{"formula": "CeZnSbN", "sg": "P4/nmm", "xc": "DFT (r2SCAN)", "shortest Ce–N bond length [Å]": 2.31, "shortest Zn–Sb bond length [Å]": 2.71}
{"formula": "RbTaWO₆", "sg": "No. 46", "xc": "DFT (r2SCAN)", "shortest W–O bond length [Å]": 1.77, "shortest Ta–O bond length [Å]": 1.96, "shortest Rb–O bond length [Å]": 2.96}
{"formula": "BaCu₄P₂", "sg": "No. 166", "xc": "DFT (r2SCAN)", "shortest Cu–P bond length [Å]": 2.33, "shortest Ba–P bond length [Å]": 3.26}
{"formula": "Tm2SiO5", "sg": "P21/c", "xc": "DFT (r2SCAN)", "shortest Si–O bond length [Å]": 1.60, "shortest Tm–O bond length [Å]": 2.18}
{"formula": "Pb₄CmF₁₁", "sg": "No. 160", "xc": "DFT (r2SCAN)", "shortest Pb–F bond length [Å]": 2.37, "minimum Cm–F interatomic distance [Å]": 2.38, "dNN(F–F) [Å]": 2.41}
{"formula": "BaIr2BAs", "sg": "I4mm", "xc": "DFT (r2SCAN)", "shortest Ir–B bond length [Å]": 2.13, "shortest Ir–As bond length [Å]": 2.45, "shortest Ba–As bond length [Å]": 3.33}
{"formula": "Cs2Ca2NpO6", "sg": "C2/m", "xc": "DFT (r2SCAN)", "shortest Np–O bond length [Å]": 2.08, "shortest Ca–O bond length [Å]": 2.37, "shortest Cs–O bond length [Å]": 3.02}
{"formula": "LaNiGe₂Si", "sg": "No. 107", "xc": "DFT (r2SCAN)", "shortest Ni–Si bond length [Å]": 2.27, "shortest Ni–Ge bond length [Å]": 2.41, "shortest La–Ge bond length [Å]": 3.18}
{"formula": "Ra6Po5", "sg": "C2/m", "xc": "r2SCAN+rVV10", "shortest Ra–Po bond length [Å]": 3.65}
{"formula": "Mg₈IrPt₂", "sg": "No. 12", "xc": "DFT (r2SCAN)", "shortest Mg–Ir bond length [Å]": 2.66, "shortest Mg–Pt bond length [Å]": 2.69}
{"formula": "FeCoZn", "sg": "No. 107", "xc": "DFT (r2SCAN)", "shortest Fe–Co bond length [Å]": 2.41, "shortest Co–Zn bond length [Å]": 2.54}
{"formula": "Ba₄Sr₄Mg", "sg": "No. 87", "xc": "DFT (r2SCAN)", "shortest Ba–Mg bond length [Å]": 3.83, "dNN(Sr–Sr) [Å]": 4.16}
{"formula": "La2MgNi4Si3", "sg": "P-4m2", "xc": "DFT (r2SCAN)", "shortest Ni–Si bond length [Å]": 2.36, "shortest Mg–Ni bond length [Å]": 2.48, "shortest La–Ni bond length [Å]": 3.14}
{"formula": "Nd₃Bi₇", "sg": "No. 71", "xc": "r2SCAN+rVV10", "dNN(Bi–Bi) [Å]": 3.19, "shortest Nd–Bi bond length [Å]": 3.26}
{"formula": "K₃Cu₃Ta₂Se₈", "sg": "No. 15", "xc": "r2SCAN+rVV10", "shortest Ta–Se bond length [Å]": 2.39, "shortest Cu–Se bond length [Å]": 2.42, "shortest K–Se bond length [Å]": 3.29}
{"formula": "Ag₂GeTe₄", "sg": "No. 121", "xc": "r2SCAN+rVV10", "shortest Ge–Te bond length [Å]": 2.61, "shortest Ag–Te bond length [Å]": 2.73}